Task: estimate the vdW-DF2 result for In4NP2As (Pmm2).
Answer: E_form -0.1 eV/atom

Task: estimate the r²SCAN result for Ru3Rh2Pt (P3m1).
Answer: E_form 0.0 eV/atom

Task: estimate the LDA result for Sr4ZnCdP2As2 (Pm) (remark: doubtful: it includes the strain energy of another functional's geometry).
Answer: E_form -0.9 eV/atom

Q: What does r²SCAN give for Ge2PtS2Te (P3m1)?
A: The E_form is 0.0 eV/atom.

Task: estimate the RPA@r2SCAN result for Ti2FeH2 (I4/mmm).
Answer: E_form -0.4 eV/atom

Task: estimate the LDA result for Mo2CP (P63/mmc).
Answer: E_form -0.3 eV/atom

Task: estimate the SCAN+rVV10 result for Al8P3As4Sb (Pm).
Answer: E_form -0.6 eV/atom

Task: estimate the rVV10 result for Sn4S3SeTe4 (P3m1).
Answer: E_form -0.2 eV/atom